Task: estimate the HSE06 hybrid DFT result for La5V2O12 (C2/m).
Answer: V/N 14.7 Å3/atom